[r2SCAN meta-GGA] tetragonal TiTaAl2 (space group No. 139): calculated density = 7.24 g/cc, cohesive energy of the solid = 5.34 eV/atom, density of states at the Fermi level = 0.585 per eV per atom
[r2SCAN meta-GGA] rock-salt VC (space group Fm-3m): calculated density = 5.87 g/cc, cohesive energy of the solid = 6.68 eV/atom, density of states at the Fermi level = 0.537 per eV per atom [experiment: density = 5.77 g/cm³ (face-centred cubic), cohesive energy = 7.315 eV per atom (NaCl type)]
[r2SCAN meta-GGA] orthorhombic Ca3MnN3 (space group No. 63): calculated density = 3.39 g/cc, energy relative to competing phases = -48 meV per atom, cohesive energy of the solid = 4.45 eV/atom
[r2SCAN meta-GGA] orthorhombic Ba2MgS3 (space group No. 62): calculated density = 3.91 g/cc, energy relative to competing phases = 12 meV per atom, cohesive energy of the solid = 4.60 eV/atom
[r²SCAN+rVV10] LiMgMnIn13GaAs16 (space group C2): calculated density = 5.37 g/cc, energy relative to competing phases = 42 meV per atom, cohesive energy of the solid = 3.20 eV/atom, density of states at the Fermi level = 0.11 per eV per atom
[r2SCAN meta-GGA] monoclinic PbV2O6 (space group No. 12): calculated density = 5.18 g/cc, cohesive energy of the solid = 5.55 eV/atom [experiment: PbV2O6 (Pnma): density = 5.88 g/cm³]
[r²SCAN+rVV10] orthorhombic Sr3SnF2 (space group No. 63): calculated density = 4.26 g/cc, energy relative to competing phases = 18 meV per atom, cohesive energy of the solid = 4.35 eV/atom
[r2SCAN meta-GGA] cubic KBaZrTaO6 (space group No. 216): calculated density = 6.53 g/cc, energy relative to competing phases = -15 meV per atom, cohesive energy of the solid = 6.64 eV/atom